Within rev-vdW-DF2, SiH2Cl2 adsorbed on bare CoSi2(111), ending in a Si-Co-Si trilayer (coverage 0.91 per nm², intact) (remark: not checked against measurements; at best metastable, as a reacted form is lower in r2SCAN+rVV10) is found to have an adsorption energy (negative if bound) of -0.34 eV.
Within r2SCAN, a N–O defect pair (N_{Si}–O_{i}) in elemental silicon (Si) (charge -1, C1 symmetry, local vibrational mode: the 2nd highest of 4) is found to have a share of the mode's kinetic energy (on the defect's N) of 0.77, a share of the mode's kinetic energy (on a Si 1.62 Å from the defect's O) of 0.12, a share of the mode's kinetic energy (on a Si 1.80 Å from the defect's N) of 0.09 and an angle of the motion from a ⟨110⟩ direction (for the defect's N) of 3 degrees.
An O atom (bonded to 2 Ga and 1 Zn; 3.63 Å from the defect) at interstitial H (charge -1; as a hydroxyl; nearest metals Zn at 2.6 Å, In at 2.7 Å, Ga at 2.7 Å, Zn at 2.8 Å and Ga at 2.9 Å) in low-density amorphous structure of InGaZnO4 at 4.75 grams per cubic centimetre was studied in r2SCAN (remark: such values missed their lab check; a learned potential made the glass; metals trap two of the electrons, and in HSE06 such forms are almost never as stable as charge +1; includes a lasting rearrangement of the glass; the sign means little, as η is near 1), where its quadrupole coupling C_Q of ¹⁷O equals 4.30 MHz and its field-gradient asymmetry η equals 0.90.
Within a collision-limit estimate on r²SCAN-D4//PBE0-D3(BJ), the gas-phase reaction TiHCl3 → TiHCl2 + Cl (remark: not checked against measurements) is found to have a log10 of an upper bound on the high-pressure rate constant in s⁻¹ (200 °C) of -30.6, a log10 of an upper bound on the high-pressure rate constant in s⁻¹ (300 °C) of -22.2 and a log10 of an upper bound on the high-pressure rate constant in s⁻¹ (400 °C) of -16.4.
Within ωB97M-V/C-PCM//B3LYP-D4 with no outer waters, the exchange reaction H2O2 + [WO(O2)2(OH)(H2O)]⁻ ⇌ H2O + [WO(HO2)(O2)2(H2O)]⁻ in aq. solution (ligand, in any protonation state: peroxide) (remark: not checked against measurements, and ωB97M-V/SMD's mean absolute error on binding constants is 8.1 log units; a structure keeps a stray imaginary mode) is found to have a log10 of the equilibrium constant at 25 °C of -0.8.
Within ωB97M(2)//PBE0-D3(BJ), the gas-phase reaction TaCl4(OiPr) → TaCl4 + OiPr (remark: not checked against measurements) is found to have a bond dissociation enthalpy at 298 K of 411.7 kJ/mol.
Within HSE06 on r²SCAN geometries, InP (F-43m) at a substitutional Si doping level of 6.1×10²⁰ cm⁻³ (In-site dopant fraction x = 3.12%) (ordered doping with neutral centers, lattice parameters constrained to undoped r2SCAN+rVV10 values, excluding spin-orbit coupling) (remark: not checked against measurements) is found to have a dopant scattering potential for electrons (rms matrix element times cell volume, between states 0.93 Å⁻¹ apart and 0.90 eV from the band edge) of 210 eV Å³.
Within rev-vdW-DF2, the reaction CHCHCH* → CHCHC* + H* on Hf/N-terminated HfN(100) (remark: the program warned about an electronic state; a much lower path may exist) is found to have a C-H distance in the transition state (breaking bond) of 1.64 Å, a magnitude of the transition state's imaginary frequency (rigid slab) of 896 cm-1, a net Bader charge on the adsorbate in the transition state of -1.27 e and a zero-point correction to the forward barrier of -0.13 eV.
Y on the Ga site (YGa) in monoclinic gallium sesquioxide (octahedral Ga site, neutral charge state, directionally averaged) was studied in PBEsol (partly with r²SCAN force constants) + T-matrix and Boltzmann transport (remark: the same calculation in r2SCAN missed its lab check), where its lattice thermal conductivity at 300 K (1e17 defects/cm³) equals 17.0 W/(m K), its lattice thermal conductivity at 300 K (1e18 defects/cm³) equals 16.9 W/(m K), its lattice thermal conductivity at 300 K (1e19 defects/cm³) equals 16.4 W/(m K), its lattice thermal conductivity at 300 K (1e20 defects/cm³) equals 13.8 W/(m K) and its lattice thermal conductivity at 300 K (1e21 defects/cm³) equals 8.24 W/(m K).
Within r²SCAN+rVV10, an O atom (in C5H10O2; bonded to C, and to Si of the surface) of reacted tBuCOOH (turned into C6H13O2 (with CH3 from the slab, on Si)) on trimethylsilylated α-cristobalite SiO2(101) (2.4 OSiMe3/nm², 2.4 OH/nm²) (surface coverage 0.61 nm⁻²) (remark: one of several forms of this termination; other products may be lower) is found to have a bond length O-C of 1.41 Å, a bond length O-Si (to the surface) of 1.65 Å and a height above the adsorbate-free surface's top heavy atom of -0.5 Å.
the reaction SiH4* → SiH3* + H* on Mo(110) precovered with 10.7 O per nm² (1.12 nm² cell) was studied in r²SCAN+rVV10//rev-vdW-DF2 (remark: the same calculation in rev-vdW-DF2 missed its lab check on clean surfaces' barriers; an adsorbed state may be short-lived; it may split as it lands; the layer has a lower arrangement that the search missed), where its activation barrier from the adsorbed reactant equals 0.51 eV.
Within r²SCAN+rVV10, the reaction P=O + NH3 → P(NH2)-OH of one molecule with one P=O bond in phosphosilicate glass with one P to eight Si (modelled as Si32P4O74) (at one 1.45 Å bond picked as typical, with the attacked P bonded to 4 O, and the double bond's O to 1 P, with the molecule beside it, before it reacts) (remark: the glass is a bond-switching model) is found to have a distance from the attacked P to the double bond's O of 1.45 Å, a distance from the attacked P to the molecule's N of 5.48 Å, a distance from the molecule's N to the transferred H of 1.02 Å and a distance from the double bond's O to the transferred H of 5.17 Å.
Within RPBE ΔSCF on r²SCAN+rVV10 geometries, a surface Ru atom (bonded to 6 Al and 4 Ru, and to Mo of the adsorbate; 0.2 Å below the adsorbate-free surface's top heavy atom) beside reacted MoF6 (split into F5Mo (on Al and Ru) and F (on Al and Ru)) on clean RuAl(110) (surface coverage 1.00 nm⁻²) (remark: its lab check passed, but had no case like this; other products may be lower) is found to have a core-level Ru 3d5/2 binding-energy shift (relative to the substrate's own line) of 0.79 eV.
Within r²SCAN-D4//PBE0-D3(BJ), the gas-phase reaction W((CH3)3CN)2(N(CH3)2)2 → W((CH3)3CN)2(N(CH3)2) + N(CH3)2 (remark: not checked against measurements) is found to have a reaction enthalpy at 298 K of 334.8 kJ/mol.
A Zn atom (bonded to 4 O; to 5 O without the defect; 3.47 Å from the defect) at an O vacancy holding two H (charge 0; as two H on metals; the missing O was bonded to 4 In; nearest metals In at 2.1 Å, In at 2.2 Å, In at 2.6 Å, In at 2.6 Å and In at 3.3 Å) in amorphous oxide with a metal composition of In:Ga:Zn = 4:2:3 was studied in HSE06 on r²SCAN geometries (remark: such values missed their lab check; a learned potential made the glass; the sign means little, as η is near 1), where its quadrupole coupling C_Q of ⁶⁷Zn equals 17.0 MHz.
tetragonal Mg-Rh compound Mg2Rh (I4/mmm) was studied in RPBE (remark: not checked against measurements), where its electron-phonon coupling constant λ equals 0.167, its transport electron-phonon coupling constant λ_tr (along a) equals 0.161, its transport electron-phonon coupling constant λ_tr (along c) equals 0.176 and its logarithmic average phonon energy ω_log equals 15.5 meV.
the gas-phase ion-pair formation e⁻ + Nb(O)Me2 → NbMe2⁺ + O⁻ + e⁻ was studied in r²SCAN-D4//ωB97X-D3(BJ) (remark: not checked against measurements), where its thermochemical threshold energy at 0 K equals 12.98 eV.
Within HSE06 on r²SCAN geometries, an In atom (bonded to 5 O; to 6 O without the defect; 2.32 Å from the defect) at an O vacancy holding two H (charge +2; as one H on metal and a hydroxyl; the missing O was bonded to 3 In; nearest metals In at 1.9 Å, In at 2.1 Å, In at 2.3 Å, In at 3.1 Å and Ga at 3.3 Å) in amorphous oxide with a metal composition of In:Ga:Zn = 2:1:1 (remark: such values missed their lab check, which had only other elements; a learned potential made the glass) is found to have a quadrupole coupling C_Q of ¹¹⁵In of 223 MHz.
Within r²SCAN on r²SCAN+rVV10 geometries, a surface Zn atom (bonded to 3 O, and to Cl of the adsorbate; 2.6 Å below the adsorbate-free surface's top heavy atom) beside reacted MoO2Cl2 (split into ClMoO2 (on F, O and Zn) and Cl (on Zn)) on fluorinated wurtzite ZnO(10-10), with 11.9 F per nm² (surface coverage 0.75 nm⁻²) (remark: the surface is metastable, as it has a lower form; other products may be lower) is found to have a Bader charge of Zn (ground state) of 1.25 e and a Bader charge of Zn (with the core hole, counting its charge) of 1.82 e.
C on Si's site near the interface of nitrided SiO2 on 4H-SiC(11-20) (3.7 Å inside the 4H-SiC as measured from interface 2, site with 4 bonds to C) was studied in HSE06 (remark: one site in one model), where its net spin moment (charge state +1) equals 1 μB, its length of the C atom's shortest bond, to C (charge state +1) equals 1.509 Å, its intrinsic atomic orbital (IAO) charge of the C atom (charge state +1) equals 0.19 e and its largest Hirshfeld spin of one atom, on C (charge state +1) equals 0.57 μB.
Within PBEsol on r²SCAN+rVV10 geometries, a free-standing (111) film of 5 cation layers cut from cubic (Fm-3m) ZrO2 (at +1.5% biaxial strain, bare, held to its symmetry) (remark: not checked against measurements) is found to have an energy of the equally strained crystal that it was cut from relative to the bulk monoclinic (P21/c) phase without strain of 161.6 meV per cation.
Within transition-state theory on ωB97M-V//r²SCAN+rVV10, the reaction N-H* + HfCl4 → N-HfCl3* + HCl at a full inhibitor layer of butanoic acid (bound by nPrCOOH + NH2* → C4H7O2* + NH3; 4.3 per nm²) on a-Si3N4 slab terminated by NH2 (4.3 nm⁻²) and NH (4.3 nm⁻²) (1.16 nm² slab cell, gas phase at 10 Pa) (remark: not checked against measurements; from a constrained structure, not a true saddle; its edge-sharing tetrahedra may be unusually reactive; one patch of a glass that a learned potential made; the slab has a lower form; the true top may be higher; with estimated vibrations) is found to have a Arrhenius activation energy of the reaction from the adsorbed state (250 °C) of 1.59 eV, a log10 of the rate constant of the reaction from the adsorbed state in s⁻¹ (250 °C) of -2.2 and a log10 of the reaction probability per collision (250 °C) of -7.3.
Within optB88-vdW on rev-vdW-DF2 geometries, an ordered monolayer of the phosphonic acid C2H7O3P (R-PO(OH)2 → RPO3H* + ½ H2, R = ethyl) on (100) face of bare copper (5.26 × 10¹⁴ molecules/cm², 2 per cell) (remark: not checked against measurements; noisy by about 0.05 eV) is found to have a work function of the uncoated surface of 4.83 eV.
Within r2SCAN, near-interface V_O, monoclinic HfO2(001) on amorphous SiO2 (3.5 Å deep in the a-SiO2 layer measured from interface 2, bonded to 2 Si) (remark: one site in one model; includes a wider rearrangement of the stack; the same calculation in HSE06 missed its lab check) is found to have a transition level above valence band of monoclinic HfO2 (+2/0) of 1.23 eV.